Relaxed structures from a DFT study of interstitial F at the Al core of the 30° Shockley partial in AlP (F-43m)

They can include metastable forms and reference structures, such as a clean host or a free molecule. Learned potentials proposed many of the starting structures, and made any amorphous part.

The defect in the dipole's cell (Al288FP288, charge -1), relaxed in r2SCAN:
577
Lattice="20.7067 -18.9869 0.9243 19.6401 18.9869 -0.847 0 0 15.4947" pbc="T T T"
P 12.068 9.078 -0.367
Al 27.751 9.913 -0.297
P 16.599 5.917 -0.204
P 23.327 5.922 -0.171
Al 18.838 6.703 -0.17
Al 25.552 6.723 -0.225
P 18.822 9.076 -0.182
P 25.529 9.09 -0.224
Al 14.32 9.858 -0.249
Al 21.061 9.87 -0.175
P 14.348 12.239 -0.223
Al 23.311 13.042 -0.164
Al 23.385 3.554 -0.121
P 21.073 12.241 -0.138
Al 16.6 13.023 -0.147
P 16.661 15.397 -0.056
P 23.356 15.412 -0.087
Al 14.545 0.389 0.026
Al 18.916 16.203 -0.033
P 12.328 -0.399 0.089
Al 25.941 -2.769 0.207
Al 12.473 -2.758 0.255
P 30.563 -3.483 0.35
Al 10.313 -5.882 0.457
Al 30.543 -5.886 0.452
P 10.255 -3.515 0.462
P 8.101 -6.719 0.584
Al 5.959 -2.766 0.702
Al 32.836 -2.762 0.776
P 6.133 -0.397 0.84
Al 3.923 0.4 0.921
P 39.782 -0.408 1.047
P 33.047 -0.391 1.143
Al 37.577 0.398 1.101
P 4.102 2.775 1.162
Al 6.378 3.542 1.228
P 6.423 5.925 1.321
Al 33.335 3.628 1.396
P 33.356 5.983 1.449
P 31.086 2.957 1.53
Al 8.687 6.674 1.49
Al 10.943 9.888 1.549
P 10.997 2.698 1.606
P 13.209 5.902 1.643
Al 28.884 6.776 1.601
P 28.872 9.13 1.62
Al 31.025 0.644 1.69
Al 13.238 3.517 1.717
Al 26.72 3.569 1.748
P 26.675 5.937 1.706
Al 15.454 6.693 1.72
P 15.45 9.071 1.698
Al 24.409 9.875 1.722
P 28.969 -0.431 1.803
P 17.797 2.759 1.815
P 24.51 2.76 1.822
Al 20.027 3.547 1.829
P 19.969 5.917 1.772
Al 22.2 6.709 1.764
P 22.177 9.078 1.758
Al 17.695 9.86 1.752
P 17.716 12.235 1.789
P 24.409 12.24 1.761
Al 19.96 13.032 1.807
Al 17.927 0.39 1.945
Al 24.641 0.392 1.931
P 20.015 15.404 1.892
Al 22.262 16.215 1.87
P 15.712 -0.401 1.965
P 22.426 -0.408 1.96
P 18.085 -16.215 2.132
Al 20.327 -15.417 2.096
P 20.33 -3.561 2.093
Al 15.827 -2.767 2.106
Al 22.56 -2.776 2.099
Al 11.192 0.345 2.055
P 20.392 -13.044 2.169
Al 22.637 -12.256 2.177
Al 15.947 -12.229 2.221
P 15.946 -9.866 2.244
P 22.657 -9.881 2.2
Al 18.178 -9.082 2.201
Al 24.905 -9.103 2.242
P 18.155 -6.715 2.179
P 24.895 -6.726 2.211
Al 13.667 -5.924 2.248
Al 20.387 -5.93 2.165
P 13.612 -3.563 2.184
P 27.096 -3.564 2.185
Al 29.336 -2.756 2.213
Al 27.14 -5.94 2.279
P 29.411 -9.915 2.376
Al 11.464 -9.07 2.356
P 11.44 -6.709 2.367
P 31.67 -6.7 2.423
Al 6.997 -5.941 2.544
Al 9.224 -2.743 2.511
Al 33.93 -5.946 2.629
P 7.012 -3.589 2.623
P 33.979 -3.563 2.717
Al 36.254 -2.789 2.81
Al 7.228 0.391 2.836
P 2.777 -0.395 2.85
Al 0.563 0.401 2.913
P 36.437 -0.415 3.013
P 9.309 -0.501 3.088
Al 34.237 0.391 3.122
P 7.491 2.757 3.18
P 34.379 2.771 3.318
Al 32.246 6.76 3.404
F 31.092 0.619 3.468
Al 9.79 3.44 3.477
Al 30.012 3.673 3.537
P 9.81 5.85 3.458
P 30.003 6.016 3.529
P 12.066 9.072 3.507
Al 12.054 6.675 3.557
Al 25.55 6.72 3.647
P 25.527 9.084 3.648
Al 14.316 9.858 3.624
Al 27.751 9.894 3.573
P 14.416 2.742 3.683
P 27.842 2.767 3.682
Al 16.649 3.541 3.734
P 16.597 5.913 3.669
P 23.326 5.92 3.699
Al 18.836 6.701 3.703
P 18.819 9.072 3.691
Al 21.057 9.866 3.699
P 14.341 12.241 3.651
P 21.068 12.237 3.736
Al 16.594 13.024 3.727
Al 23.304 13.037 3.711
Al 27.953 0.394 3.801
P 21.163 2.756 3.773
Al 23.382 3.552 3.751
P 16.65 15.4 3.82
P 23.342 15.407 3.793
Al 18.905 16.205 3.839
P 19.08 -0.403 3.885
P 25.753 -0.413 3.895
Al 14.62 0.375 3.918
Al 21.293 0.387 3.879
P 21.433 -16.211 4.023
Al 23.689 -15.421 4.03
P 16.974 -3.563 4.04
Al 19.195 -2.771 4.016
P 12.431 -0.425 3.994
Al 16.977 -15.418 4.081
P 17.04 -13.044 4.146
P 23.754 -13.044 4.114
Al 19.278 -12.252 4.111
P 19.293 -9.879 4.135
Al 21.532 -9.092 4.134
P 21.516 -6.72 4.11
Al 17.028 -5.928 4.113
Al 23.757 -5.941 4.135
P 23.703 -3.568 4.057
Al 12.515 -2.784 4.144
Al 25.939 -2.778 4.093
Al 26.01 -12.267 4.177
P 26.036 -9.883 4.193
Al 14.826 -9.083 4.189
P 14.803 -6.722 4.17
P 28.299 -6.704 4.241
P 30.568 -3.459 4.231
P 12.597 -9.874 4.265
Al 28.289 -9.1 4.291
Al 30.544 -5.874 4.328
Al 10.348 -5.974 4.354
P 10.326 -3.631 4.396
P 8.108 -6.74 4.459
Al 5.938 -2.768 4.583
Al 32.864 -2.777 4.671
P 6.061 -0.395 4.755
Al 3.868 0.406 4.825
P 39.759 -0.404 4.905
Al 37.546 0.398 4.976
P 4.088 2.778 5.047
P 33.217 -0.443 5.118
Al 6.364 3.546 5.111
Al 31.162 0.637 5.242
P 6.418 5.925 5.204
Al 33.354 3.636 5.294
P 33.362 5.988 5.328
Al 8.683 6.672 5.363
Al 10.94 9.886 5.42
P 10.973 2.652 5.474
P 31.121 2.944 5.491
P 13.198 5.879 5.514
Al 28.878 6.77 5.481
P 28.872 9.119 5.492
Al 13.228 3.488 5.585
Al 26.712 3.565 5.617
P 19.971 5.917 5.645
P 26.67 5.931 5.575
Al 15.446 6.681 5.591
Al 22.202 6.705 5.637
P 15.444 9.061 5.569
P 22.174 9.072 5.631
Al 17.689 9.853 5.625
Al 24.405 9.862 5.596
P 24.399 12.225 5.634
P 17.809 2.76 5.684
P 24.502 2.758 5.691
Al 20.036 3.548 5.701
P 17.71 12.228 5.66
Al 19.953 13.026 5.68
Al 22.24 16.211 5.745
P 15.791 -0.412 5.838
P 22.409 -0.411 5.833
P 29.128 -0.376 5.786
Al 17.983 0.394 5.82
Al 24.617 0.39 5.811
P 20 15.399 5.763
Al 11.163 0.292 5.891
P 18.073 -16.214 6.004
Al 20.318 -15.416 5.968
P 20.388 -13.042 6.042
Al 20.386 -5.93 6.039
P 20.328 -3.562 5.967
Al 15.866 -2.779 5.98
Al 22.557 -2.778 5.974
Al 22.634 -12.254 6.051
Al 15.951 -12.227 6.098
P 15.946 -9.865 6.119
P 22.657 -9.878 6.074
Al 18.178 -9.081 6.075
Al 24.905 -9.099 6.121
P 18.154 -6.714 6.053
P 24.9 -6.719 6.088
Al 13.692 -5.955 6.122
P 13.662 -3.595 6.055
P 27.114 -3.546 6.063
Al 29.36 -2.734 6.118
Al 11.483 -9.136 6.228
P 11.486 -6.798 6.237
Al 27.146 -5.927 6.156
P 29.408 -9.917 6.25
P 31.666 -6.703 6.296
Al 6.988 -5.974 6.413
Al 9.219 -2.904 6.385
Al 33.928 -5.955 6.512
P 6.981 -3.622 6.498
P 33.976 -3.579 6.617
Al 36.247 -2.788 6.693
P 2.722 -0.399 6.731
Al 0.525 0.405 6.782
Al 7.094 0.387 6.762
P 36.447 -0.415 6.918
P 9.195 -0.605 7.067
Al 34.256 0.417 7.071
P 7.495 2.736 7.057
P 34.4 2.791 7.214
P 9.809 5.845 7.329
Al 32.243 6.747 7.292
Al 9.803 3.438 7.351
Al 29.984 3.671 7.429
P 29.996 6.017 7.404
Al 12.055 6.673 7.426
P 12.064 9.069 7.378
Al 27.748 9.881 7.446
P 14.428 2.746 7.548
P 16.6 5.915 7.54
Al 25.551 6.71 7.524
P 25.524 9.074 7.522
Al 14.316 9.849 7.497
P 14.345 12.227 7.525
P 21.167 2.756 7.649
P 27.814 2.785 7.557
Al 16.66 3.544 7.601
Al 23.388 3.55 7.629
P 23.325 5.917 7.574
Al 18.838 6.701 7.575
P 18.818 9.072 7.564
Al 21.056 9.864 7.572
P 21.061 12.233 7.609
Al 16.595 13.016 7.601
Al 23.297 13.03 7.583
Al 14.668 0.382 7.746
Al 27.945 0.423 7.677
P 16.652 15.389 7.691
P 23.321 15.397 7.663
Al 18.901 16.2 7.715
P 12.5 -0.449 7.767
P 19.09 -0.403 7.779
P 25.745 -0.404 7.753
Al 21.301 0.388 7.766
P 21.421 -16.208 7.898
Al 23.677 -15.415 7.911
P 16.986 -3.565 7.927
P 23.702 -3.564 7.931
Al 19.204 -2.771 7.897
Al 16.989 -15.408 7.964
P 17.043 -13.036 8.025
P 23.748 -13.04 7.989
Al 19.279 -12.246 7.987
P 19.292 -9.874 8.011
Al 21.531 -9.089 8.008
P 21.515 -6.717 7.984
Al 17.034 -5.931 7.995
Al 23.756 -5.936 8.01
Al 12.553 -2.813 7.993
Al 25.939 -2.768 7.966
Al 26.008 -12.275 8.062
P 26.034 -9.89 8.071
Al 14.828 -9.09 8.07
P 14.811 -6.729 8.057
P 28.295 -6.71 8.116
P 30.563 -3.481 8.115
P 12.602 -9.889 8.159
Al 28.286 -9.104 8.166
Al 10.371 -6.078 8.194
Al 30.541 -5.883 8.205
P 10.399 -3.761 8.2
P 8.107 -6.756 8.328
Al 5.907 -2.773 8.457
Al 32.837 -2.732 8.543
P 5.959 -0.402 8.662
Al 3.793 0.416 8.706
P 39.767 -0.411 8.787
P 33.001 -0.368 8.923
Al 37.573 0.398 8.851
P 4.082 2.78 8.922
Al 6.378 3.511 9.003
P 6.422 5.9 9.083
Al 33.317 3.624 9.175
P 33.354 5.981 9.216
Al 8.684 6.664 9.239
P 11.031 2.697 9.341
P 31.087 2.926 9.324
Al 10.941 9.883 9.294
P 9.264 -0.613 9.369
P 13.215 5.907 9.385
Al 28.877 6.777 9.356
P 15.45 9.07 9.445
P 28.871 9.125 9.369
Al 13.266 3.528 9.454
Al 26.721 3.563 9.514
P 19.97 5.918 9.518
P 26.671 5.932 9.456
Al 15.461 6.694 9.465
Al 22.202 6.708 9.51
P 22.176 9.076 9.504
Al 17.695 9.857 9.5
Al 24.409 9.869 9.467
P 17.711 12.23 9.537
P 24.408 12.234 9.503
P 29.006 -0.42 9.602
P 17.804 2.761 9.558
P 24.507 2.759 9.573
Al 20.032 3.548 9.574
Al 19.952 13.025 9.556
P 19.995 15.396 9.64
Al 22.233 16.207 9.62
P 15.757 -0.405 9.718
P 22.42 -0.408 9.717
Al 11.379 0.352 9.668
Al 17.959 0.394 9.699
Al 24.635 0.391 9.689
Al 20.318 -15.411 9.846
P 20.33 -3.56 9.849
P 18.082 -16.214 9.882
P 20.387 -13.039 9.917
Al 22.632 -12.251 9.928
P 22.654 -9.877 9.949
P 18.155 -6.714 9.936
Al 20.387 -5.929 9.917
P 13.658 -3.585 9.938
P 27.094 -3.562 9.937
Al 15.862 -2.771 9.857
Al 22.56 -2.775 9.852
Al 31.061 0.651 9.918
Al 15.943 -12.23 9.978
P 15.944 -9.866 10.003
Al 18.176 -9.082 9.954
Al 24.902 -9.101 9.995
P 24.892 -6.725 9.962
Al 13.688 -5.947 9.998
Al 27.137 -5.936 10.029
Al 29.331 -2.74 9.978
P 29.409 -9.923 10.122
Al 11.482 -9.129 10.117
P 11.483 -6.789 10.131
Al 9.258 -2.901 10.077
P 31.669 -6.706 10.17
Al 6.997 -5.955 10.281
P 7.011 -3.598 10.349
Al 33.929 -5.949 10.374
P 33.983 -3.571 10.462
Al 7.307 0.312 10.544
Al 36.254 -2.788 10.559
P 2.686 -0.405 10.614
Al 0.503 0.408 10.671
P 36.454 -0.418 10.763
Al 34.24 0.364 10.856
P 7.556 2.682 10.924
P 34.389 2.754 11.071
Al 9.837 3.44 11.229
P 9.821 5.848 11.199
Al 32.238 6.769 11.17
Al 30.027 3.695 11.292
P 29.993 6.041 11.283
Al 12.063 6.681 11.301
P 12.068 9.074 11.252
Al 27.75 9.902 11.317
P 14.426 2.757 11.427
P 27.853 2.765 11.435
P 16.603 5.918 11.416
P 23.324 5.922 11.447
Al 25.548 6.724 11.394
P 18.822 9.074 11.439
P 25.526 9.088 11.395
Al 14.319 9.859 11.371
Al 21.06 9.866 11.446
P 14.343 12.24 11.397
P 21.158 2.757 11.523
Al 16.66 3.546 11.479
Al 23.378 3.554 11.499
Al 18.841 6.702 11.45
P 21.069 12.236 11.482
Al 16.595 13.023 11.476
Al 23.305 13.036 11.454
P 23.342 15.404 11.526
P 25.743 -0.406 11.647
Al 14.608 0.389 11.626
Al 21.282 0.389 11.636
Al 27.96 0.379 11.567
P 16.65 15.397 11.569
Al 18.903 16.203 11.593
P 12.413 -0.419 11.673
P 19.067 -0.401 11.656
P 21.422 -16.207 11.773
Al 16.973 -15.42 11.832
Al 23.679 -15.413 11.786
P 16.972 -3.557 11.809
P 23.701 -3.566 11.808
Al 19.193 -2.768 11.774
Al 25.936 -2.769 11.841
P 17.041 -13.045 11.898
P 23.749 -13.038 11.863
Al 19.276 -12.25 11.863
Al 26.011 -12.276 11.932
P 19.292 -9.878 11.887
P 26.037 -9.89 11.941
Al 14.824 -9.076 11.948
Al 21.53 -9.091 11.884
P 14.802 -6.713 11.94
P 21.515 -6.719 11.861
Al 17.027 -5.923 11.872
Al 23.755 -5.937 11.885
Al 12.518 -2.785 11.857
Al 28.288 -9.103 12.038
P 28.299 -6.708 11.986
P 10.334 -3.63 12.035
P 30.572 -3.467 11.975
P 12.597 -9.865 12.051
Al 10.35 -5.974 12.053
Al 30.544 -5.874 12.074
P 8.109 -6.733 12.198
Al 5.934 -2.757 12.321
Al 32.864 -2.761 12.4
P 6.022 -0.389 12.439
Al 3.84 0.407 12.53
Al 31.121 0.652 12.512
P 39.753 -0.407 12.679
Al 37.545 0.394 12.73
P 33.179 -0.433 12.817
P 4.1 2.775 12.783
Al 6.399 3.498 12.853
P 6.43 5.892 12.942
Al 33.338 3.632 13.025
P 33.363 5.987 13.081
Al 8.688 6.665 13.107
P 11.027 2.711 13.226
P 31.128 2.909 13.201
Al 28.874 6.798 13.226
P 28.867 9.148 13.245
Al 10.942 9.884 13.167
P 9.121 -0.531 13.317
Al 13.257 3.532 13.335
Al 26.712 3.573 13.35
P 13.217 5.913 13.262
P 26.669 5.943 13.323
Al 15.461 6.699 13.34
P 15.453 9.076 13.318
Al 24.409 9.873 13.343
P 17.798 2.76 13.437
P 24.499 2.763 13.438
P 19.97 5.916 13.395
Al 22.202 6.708 13.386
P 22.178 9.076 13.38
Al 17.698 9.862 13.373
P 17.718 12.235 13.409
P 24.407 12.236 13.377
Al 19.962 13.032 13.428
P 29.18 -0.356 13.503
Al 20.029 3.546 13.451
P 20.016 15.404 13.511
Al 22.262 16.213 13.488
P 15.707 -0.395 13.601
P 22.397 -0.41 13.586
Al 11.22 0.347 13.578
Al 17.926 0.392 13.576
Al 24.602 0.393 13.551
Al 20.317 -15.415 13.719
P 20.324 -3.561 13.722
Al 15.831 -2.761 13.733
Al 22.554 -2.776 13.724
P 18.077 -16.217 13.751
P 20.389 -13.042 13.791
Al 22.634 -12.252 13.802
Al 15.949 -12.225 13.847
P 22.658 -9.876 13.822
Al 18.178 -9.08 13.827
P 18.153 -6.713 13.808
P 24.902 -6.717 13.833
Al 20.385 -5.929 13.79
P 13.616 -3.554 13.817
P 27.119 -3.542 13.805
Al 29.36 -2.704 13.84
P 15.946 -9.862 13.874
Al 24.906 -9.096 13.865
Al 13.667 -5.917 13.875
Al 27.148 -5.924 13.899
P 29.41 -9.923 13.994
Al 11.464 -9.066 13.992
P 11.443 -6.706 14.01
P 31.668 -6.706 14.041
Al 9.205 -2.753 13.957
Al 6.994 -5.947 14.153
P 7.004 -3.598 14.22
Al 33.929 -5.952 14.254
P 33.978 -3.576 14.348
Al 36.248 -2.786 14.439
Al 7.271 0.364 14.38
P 2.76 -0.398 14.48
Al 0.553 0.401 14.539
P 36.44 -0.415 14.665
Al 34.242 0.415 14.747
P 7.531 2.723 14.808
P 34.403 2.784 14.94
Al 32.237 6.772 15.027
Al 9.819 3.454 15.098
Al 29.985 3.678 15.105
P 9.818 5.859 15.077
P 29.995 6.025 15.138
Al 12.061 6.683 15.177
Al 27.931 0.425 15.347
P 14.414 2.757 15.305
P 27.815 2.791 15.29
P 21.163 2.757 15.399
Al 16.65 3.543 15.356
P 19.064 -0.402 15.522
P 25.738 -0.405 15.484
Al 21.281 0.389 15.512
P 21.432 -16.21 15.642
Al 23.69 -15.421 15.649
Al 19.186 -2.769 15.644
Al 16.991 -15.412 15.705
P 23.754 -13.044 15.734
Al 19.281 -12.248 15.735
P 21.518 -6.719 15.731
Al 17.022 -5.923 15.741
P 16.963 -3.556 15.673
P 23.705 -3.565 15.676
P 17.046 -13.039 15.77
Al 26.014 -12.276 15.791
P 19.296 -9.876 15.758
P 26.037 -9.89 15.809
Al 14.821 -9.073 15.815
Al 21.534 -9.09 15.756
P 14.794 -6.71 15.803
Al 23.758 -5.937 15.755
P 12.589 -9.856 15.906
Al 28.288 -9.106 15.909
P 28.297 -6.711 15.859
